DFT results

- hydroxylated (101) face of α-cristobalite SiO2 with 4.9 OH nm⁻² present as single silanols, band of the O-H stretch of weakly hydrogen-bonded OH bonded to Si (the 3rd highest in wavenumber of 3 such; one mode per cell) at the reacting site after the step Hf-O-H* + HfCl4 → Hf-O-HfCl3* + HCl (earlier: HfCl4 binds at O-H and loses Cl as HCl, then H2O replaces the grafted group's Cl with OH, releasing HCl (three times)), 1.6 nm² supercell: DFT-PBEsol (remark: not checked against measurements; the product may have lower forms) absolute IR intensity A per cell (E-field perpendicular to the surface) 310 km/mol